Relaxed structures from a DFT study of the aqueous cleavage of the Si-N bond of Si(OPO(OH)2)(OH)2-NHSiH3 (a cluster model of nitride in phosphoric acid) by HF with H3O⁺; 3 further explicit waters, its parts already together

They can include metastable forms and fragments. Learned potentials proposed many of the starting structures.

The reactants' complex (1 F, 18 H, 1 N, 10 O, 1 P and 2 Si atoms, charge +1, singlet), relaxed in B3LYP-D4 in a continuum of water:
33
pbc="F F F"
O 1.449 -1.254 -2.241
P 0.171 -0.519 -2.117
O -0.102 0.435 -3.32
O -1.11 -1.403 -1.987
O 0.204 0.412 -0.837
Si -0.644 1.003 0.426
O -1.098 -0.106 1.485
O -1.858 1.945 -0.033
N 0.591 2.037 1.261
Si 0.384 2.32 3.071
F 2.931 0.742 1.026
O 0.356 -2.292 1.516
O -1.968 2.215 -2.727
O 2.585 -1.447 0.235
O -0.966 -3.554 -0.517
H -0.829 1.12 -3.175
H -1.043 -2.242 -1.421
H -0.56 -0.949 1.595
H -1.975 2.135 -1.002
H 1.54 1.579 1.127
H 1.292 3.435 3.396
H 0.774 1.054 3.71
H -1.035 2.661 3.275
H -1.763 3.107 -3.054
H 0.668 2.944 0.774
H -0.109 -2.873 0.866
H 0.445 -2.807 2.333
H -2.84 1.999 -3.099
H 2.264 -1.4 -0.703
H 1.815 -1.811 0.75
H -0.5 -4.284 -0.958
H -1.844 -3.905 -0.294
H 2.774 -0.298 0.641

An intermediate (1 F, 18 H, 1 N, 10 O, 1 P and 2 Si atoms, charge +1, singlet), relaxed in B3LYP-D4 in a continuum of water:
33
pbc="F F F"
O 1.546 -0.555 -2.27
P 0.147 -0.289 -1.855
O -0.497 0.846 -2.714
O -0.811 -1.523 -2.005
O -0.014 0.14 -0.362
Si 0.428 0.804 1.089
O 2.093 0.091 1.035
O 1.001 2.335 1.193
N -1.362 1.487 1.264
Si -2.692 0.301 1.623
F 0.143 -0.156 2.374
O 3.48 0.819 -0.99
O -2.189 2.362 -1.433
O 2.065 -2.473 0.981
O -0.46 -3.162 0.02
H -1.203 1.412 -2.258
H -0.705 -2.216 -1.279
H 2.118 -0.936 1.025
H 1.961 2.467 1.202
H -1.369 2.227 1.979
H -2.727 0.124 3.086
H -2.38 -0.955 0.917
H -3.945 0.901 1.121
H -2.075 3.298 -1.665
H -1.595 1.97 0.375
H 4.349 0.392 -1.051
H 2.717 0.405 0.281
H -3.13 2.174 -1.59
H 1.192 -2.763 0.627
H 2.89 0.328 -1.617
H -0.576 -4.111 -0.15
H -1.123 -2.939 0.696
H 2.722 -2.808 0.35
